Calculated properties

hexagonal NbN (niobium nitride) (P-6m2), Pd solute, chemical-potential range limited by precipitation of the pure elements or by vacancies forming spontaneously, without other compounds as competing phases / r2SCAN (remark: this method missed its lab check; this route is in doubt) / activation energy for N-vacancy-mediated diffusion at equilibrium under Nb-rich conditions, referenced to the most stable site 7.28 eV / equilibrium Ea for N-vacancy-assisted diffusion from the ground-state site, N-rich 15.25 eV
luzonite-type Ga0.75Al0.25As, Si_Ga defect, alloy with ordered site occupancies / HSE06 (remark: this method missed its lab check) / highest thermodynamically stable charge state 1 e / minimum stable charge state 0.00 e
fourth intermediate in the aqueous cleavage of the Si-N bond of Si(OSiH3)2(NH2)-NHSiH3 (a cluster model of silicon oxynitride) by F⁻ with NH4⁺, 3 further explicit waters, etchant at 1 mol/L, its parts already together, associative path; at this point: adduct / ωB97M-V/SMD//B3LYP-D4 / Wiberg bond order between the central Si and the leaving N 0.60 / intrinsic atomic orbital partial charge on the central silicon atom 1.78 e / IAO partial charge of the leaving nitrogen atom -1.15 e / Wiberg index of the Si–F bond just formed 0.47
V_O+NH defect near the interface of orthorhombic-phase Hf0.5Zr0.5O2(100) on amorphous Al2O3, z = 0.0 Å into amorphous Al2O3, with z = 0 at interface 1 / HSE06 (remark: one site in one model; the passivant doesn't stay bonded at the defect) / net spin moment, q = +4 0.00 Bohr magnetons
restructured hexagonal La2O3(0001) surface, hydroxylated with OH groups, onto which 6.7 HCl per nm² have been adsorbed, reaction HCl(g) → HCl(surface, split or whole), 1.20 nm² slab cell / RPBE//r2SCAN+rVV10 (remark: not checked against measurements; a rebuilt layer, which a real surface needn't reach) / mean ΔE_rxn from 5.0 nm⁻² up to this coverage -0.98 eV
a-Ta2O5 (4.7 OH/nm²), Cl atom (bonded to Ta of the surface) of reacted SiH2Cl2 (split into ClH2Si (on O) and Cl (on Ta)), adsorbed at an areal density of 0.79/nm² / PBEsol ΔSCF on r2SCAN+rVV10 geometries (remark: not checked against measurements; one small patch, and a learned potential made the glass; the surface is metastable, as it has a lower form; other products may be lower) / ΔBE(Cl 2p3/2) vs. Cl bonded to Si in SiH2Cl2(g) -3.85 eV
beta-gallium oxide, V_Ga-Zr_Ga, Ga sites: CN = 4 to O, d_avg = 1.84 Å, and CN = 4 to O, d_avg = 1.84 Å, M = 2 μB (q = 0), 1 μB (q = -1) / HISS (remark: it has rearranged away from the named sites; one charge is never the lowest (negative U); this method missed its lab check) / charge-state transition level (0/-) referenced to the VBM 2.58 eV / charge-state transition level (0/-) under the CBM 2.81 eV
H_i in the interfacial region of Si3N4 on Si(111), 4.1 Å into Si, measured from interface 2, 2 Si bonds (q = +1), 1 Si bonds (q = -1) / HSE06 (remark: one site in one model; shallow levels aren't counted; its depth differs with its charge) / ground-state charge state in the p-type limit (EF at the Si VBM) 1 e / stable charge q with the Fermi energy at the bottom of the Si conduction band -1 e
amorphous In-Zn mixed oxide with a molar In-to-Zn ratio of 5:1, O atom (bonded to 3 In and 1 Zn; 3.07 Å from the defect) at an O vacancy holding two H (charge +2; as one H on metal and a hydroxyl; the missing O was bonded to 2 In and 1 Zn; nearest metals Zn at 1.9 Å, In at 2.3 Å, In at 2.5 Å, Zn at 2.7 Å and In at 3.4 Å) / r2SCAN (remark: such values missed their lab check; a learned potential made the glass) / ¹⁷O NMR quadrupolar coupling parameter C_Q 3.76 MHz / asymmetry parameter of the nuclear quadrupole interaction 0.38
amorphous InGaZnO4 with 6.9 OH per nm², band of the Ti-Cl stretch of Cl bonded to Ti (mixed with the Ti-O stretch of OH bonded to Ga and Ti; the higher in wavenumber of 2 such; one mode per cell) at the reacting site after the step O-H* + TiCl4 → O-TiCl3* + HCl, 1.2 nm² cell / PBEsol (remark: not checked against measurements; one small patch, and a learned potential made the glass; the product may have lower forms) / IIR per cell (E ⊥ surface) 12 km/mol
interfacial In dangling bond backed by two P and one O, with Cl added, in Al2O3 on In-terminated InP(001), site in InP, distance to interface 2 = 0.3 Å, lower (001) face terminated by cations, next to Al2O3 / HISS (remark: one site in one model; the defect moves or rebonds away from this site; the site was built around H, so may be tight; a lower structure may be missing; the passivant also bonds to other atoms; not checked against measurements) / passivation reaction energy Er (products minus reactants) using Cl2 molecules as the reference, with the Fermi level halfway between the InP band edges -1.54 eV / defect passivation reaction energy from HCl evolving 1/2 H2, exothermic negative, EF at midgap of InP -0.53 eV
F interstitial in amorphous In-Ga-Zn-O (In:Ga:Zn = 2:1:2) / DD-PBE0 (remark: a learned potential made the glass; not checked against measurements; a lower hop is often missed; one hop doesn't show how mobile it is) / standard deviation over sites of the lowest single-hop barrier for F migration, charge -1 0.44 eV
(111) surface of silicon with every outermost atom terminated by a single hydrogen atom, etch step (*Si)2SiI2 + HI(g) → (*Si)SiI3 + *SiH (HI breaking the Si-Si back bond; once the site has reacted with 1 HI), A_cell = 1.15 nm² / rev-vdW-DF2//r2SCAN+rVV10 (remark: not checked against measurements; other bonds change too) / reaction energy from separated reactants to product 1.12 eV
gaseous Cu(nacnac)(PH3), name: (N,N'-dimethyl-2,4-pentanediiminato)(phosphine)copper / G0W0@ωB97X-D3(BJ)//ωB97X-D3(BJ) (remark: not checked against measurements) / binding energy of occupied level 19, counted from the highest, with levels of like energy grouped 14.9 eV / binding energy of occupied level 20, counted from the highest, with levels of like energy grouped 15.3 eV / binding energy of occupied level 21, counted from the highest, with levels of like energy grouped 15.7 eV / binding energy of occupied level 22, counted from the highest, with levels of like energy grouped 16.5 eV / binding energy of occupied level 23, counted from the highest, with levels of like energy grouped 17.8 eV / binding energy of occupied level 24, counted from the highest, with levels of like energy grouped 20.6 eV
Ge dangling bond (backed by two Si and one Ge) with added NH2 near the interface of SiO2 on relaxed Si0.5Ge0.5(001), at a depth of 0.9 Å in the Si0.5Ge0.5 from interface 1 / HISS (remark: one site in one model; one charge is only metastable; a lower structure may be missing; the passivant also bonds to other atoms; its rebonding leaves an atom further out short of a bond; the same calculation in HSE06 missed its lab check) / trap energy ET − EV for the +2/+1 transition, with respect to the Si0.5Ge0.5 valence band -0.17 eV
cubic TaN (tantalum nitride) (Fm-3m), freestanding 0.78-nm-thick (110)-oriented thin film, conduction along [001] at 300 K, 5 atomic planes thick / r2SCAN (remark: not checked against measurements; magnetic here, unlike the bulk, perhaps spuriously) / Sharvin conductance per width GSh/W at a Fermi-level offset of -0.2 eV 9.38 G₀/nm / Sharvin conductance per width GSh/W at a Fermi-level offset of -0.1 eV 9.12 G₀/nm / Sharvin conductance per width GSh/W at a Fermi-level offset of +0.1 eV 8.34 G₀/nm / Sharvin conductance per width GSh/W at a Fermi-level offset of +0.2 eV 7.53 G₀/nm